Simulation summary

According to HSE06, a sheet of Bi5SbTe9 has an electron affinity (EA) of 4.40 eV.
At the PW91 level, the (001) rutile ZnF2 surface (7.9 Å thick film) (remark: doubtful: it includes the strain energy of another functional's geometry) shows a surface energy per unit area of 0.65 J m-2.
At the r2SCAN level, substitutional Te on the Sb site (Te(Sb)) (site 2 of 2) in rhombohedral Ga2AsSb (space group R3m, #160) (1 out of 8) shows a lattice constant a of 4.192 Å, a lattice parameter c of 41.16 Å, an average distance from the dopant site to its 4 nearest neighbors of 2.720 Å and a change in average atomic volume of 1.261 %.
At the PBE level, substitutional Ga on the Mg site (Ga(Mg)) (next to 1 Se and 3 Te) in hexagonal Mg3SeTe2 (space group P6_3mc, #186) (1 out of 18) shows a lattice constant a of 4.490 Å, a lattice parameter c of 21.93 Å, an average distance from the dopant site to its 4 nearest neighbors of 2.770 Å and a change in average atomic volume of 0.311 %.